DFT results

N2H8SnP4O13 (P-1) | HSE06 | theoretical Eg^dir 6.30 eV | theoretical band gap with SOC 6.30 eV | theoretical direct band gap with SOC 6.30 eV
zinc indium fluoride ZnInF4 (P1) | HSE06 | theoretical Eg^dir 4.00 eV | theoretical band gap with SOC 3.71 eV